HSE gives a thin (110)-oriented layer of CaPdBi (about 7 Å thick) a vacuum work function of 3.62 eV.

r²SCAN predicts that a (001) film of Ba3Sr (about 14 Å thick ({110} on the underlying cubic axes)) has a vacuum work function of 2.48 eV.

GGA-PBEsol predicts that MgZn2Al2 (100) (I4/mmm) (9.7 Å film) has a vacuum work function of 4.23 eV.

r²SCAN predicts that the (10-10) surface of In3Sb2 (P-3m1) (4.2 Å film) has a vacuum work function of 4.20 eV.

GGA-PBEsol gives a (110) film of Ni4Zn (about 12 Å thick ({210} on the underlying cubic axes)) a vacuum work function of 4.61 eV.

r²SCAN predicts that Pt8Ge (100) (I4/mmm) (8.3 Å film) has a vacuum work function of 5.13 eV.

HSE gives the (110) surface of inverse Heusler Mn2CoGa (F-43m) (4.0 Å film) a vacuum work function of 3.89 eV.

HSE gives Hf2VC3 (10-10) (P-3m1) (5.5 Å film) a vacuum work function of 3.34 eV.

r²SCAN gives the (101) surface of Hf4SnGe (P4/mcc) (8.4 Å film) a vacuum work function of 3.61 eV.

PBEsol+D3(BJ) gives BaGaAl (100) (P4/nmm) (8.9 Å film) a vacuum work function of 2.80 eV.

GGA-PBEsol predicts that Pt3Ni (110) (Pmmm) (8.8 Å film) has a vacuum work function of 5.66 eV.

r²SCAN gives V4Ni2P3 (010) (Amm2) (15.7 Å film) a vacuum work function of 4.12 eV.